1. α-quartz SiO2 [P3221], S on O's site next to a vacancy of O, net spin 1 μB at charge +1 and 0 μB at charge 0, in a metastable form at charge 0: r2SCAN meta-GGA (remark: one charge is never the lowest (negative U); such values missed their lab check) relaxation energy in charge state +1, from the equilibrium geometry of charge state 0 1.38 eV, Huang-Rhys parameter for charge state +1, from the relaxed geometry of charge state 0 33, effective phonon energy at charge +1, +1/0 configuration coordinate 35 meV, relaxation energy in charge state 0, from the equilibrium geometry of charge state +1 1.42 eV, Huang-Rhys parameter for charge state 0, from the relaxed geometry of charge state +1 32, effective phonon energy at charge 0, +1/0 configuration coordinate 37 meV
2. monoclinic hafnium(IV) oxide, iridium interstitial, total spin moment of 0 μB in the +1 charge state and 1 μB in the 0 charge state: HISS (remark: one charge is never the lowest (negative U); such values missed their lab check) relaxation energy in charge state +1, from the equilibrium geometry of charge state 0 2.17 eV, Huang-Rhys parameter for charge state +1, from the relaxed geometry of charge state 0 86, effective phonon energy at charge +1, +1/0 configuration coordinate 23 meV, relaxation energy in charge state 0, from the equilibrium geometry of charge state +1 0.67 eV, Huang-Rhys parameter for charge state 0, from the relaxed geometry of charge state +1 23, effective phonon energy at charge 0, +1/0 configuration coordinate 19 meV
3. alpha-aluminum(III) oxide, bromine on the oxygen site, total spin moment of 0 μB in the +1 charge state and 1 μB in the 0 charge state: HISS (remark: one charge is never the lowest (negative U); from an extrapolated curve; such values missed their lab check) relaxation energy in charge state 0, from the equilibrium geometry of charge state +1 2.95 eV
4. elemental silicon (Si), substitutional cobalt impurity, total spin moment of 2 μB in the -1 charge state and 3 μB in the -2 charge state: DD-r2SCAN (remark: such values missed their lab check) relaxation energy in charge state -1, from the equilibrium geometry of charge state -2 0.12 eV, Huang-Rhys parameter for charge state -1, from the relaxed geometry of charge state -2 5.9, effective phonon energy at charge -1, -1/-2 configuration coordinate 20 meV, relaxation energy in charge state -2, from the equilibrium geometry of charge state -1 0.12 eV, Huang-Rhys parameter for charge state -2, from the relaxed geometry of charge state -1 6.1, effective phonon energy at charge -2, -1/-2 configuration coordinate 20 meV
5. beta-trisilicon tetranitride, rhenium on the silicon site, overall spin moment 0 μB when the defect charge is -1, 1 μB when it is -2, metastable arrangement when it is -2: r2SCAN meta-GGA (remark: one charge is never the lowest (negative U); such values missed their lab check) relaxation energy in charge state -1, from the equilibrium geometry of charge state -2 0.99 eV, Huang-Rhys parameter for charge state -1, from the relaxed geometry of charge state -2 36, effective phonon energy at charge -1, -1/-2 configuration coordinate 23 meV, relaxation energy in charge state -2, from the equilibrium geometry of charge state -1 0.75 eV, Huang-Rhys parameter for charge state -2, from the relaxed geometry of charge state -1 27, effective phonon energy at charge -2, -1/-2 configuration coordinate 21 meV
6. 4H-carborundum [P6_3mc, no. 186], hydrogen interstitial neighboring a hydrogen interstitial, total spin moment of 1 μB in the -1 charge state and 0 μB in the -2 charge state: DD-r2SCAN (remark: one charge is never the lowest (negative U); the pair isn't bound at some charges; such values missed their lab check) relaxation energy in charge state -1, from the equilibrium geometry of charge state -2 0.61 eV, Huang-Rhys parameter for charge state -1, from the relaxed geometry of charge state -2 9.0, effective phonon energy at charge -1, -1/-2 configuration coordinate 63 meV, relaxation energy in charge state -2, from the equilibrium geometry of charge state -1 0.79 eV, Huang-Rhys parameter for charge state -2, from the relaxed geometry of charge state -1 10, effective phonon energy at charge -2, -1/-2 configuration coordinate 73 meV
7. gallium mononitride (GaN), manganese on the gallium site, total spin moment of 2 μB in the +2 charge state and 3 μB in the +1 charge state: DD-r2SCAN (remark: such values missed their lab check) relaxation energy in charge state +2, from the equilibrium geometry of charge state +1 0.62 eV, Huang-Rhys parameter for charge state +2, from the relaxed geometry of charge state +1 11, effective phonon energy at charge +2, +2/+1 configuration coordinate 51 meV, relaxation energy in charge state +1, from the equilibrium geometry of charge state +2 0.76 eV, Huang-Rhys parameter for charge state +1, from the relaxed geometry of charge state +2 14, effective phonon energy at charge +1, +2/+1 configuration coordinate 51 meV
8. indium gallium zinc oxide (InGaZnO4) [P2/m, no. 10], technetium on the gallium site, ordered-cation model, N↑ − N↓ equivalent to 2 μB at q = +2 and 3 μB at q = +1: HSE06 hybrid DFT (remark: from an extrapolated curve; such values missed their lab check) relaxation energy in charge state +1, from the equilibrium geometry of charge state +2 1.37 eV, Huang-Rhys parameter for charge state +1, from the relaxed geometry of charge state +2 37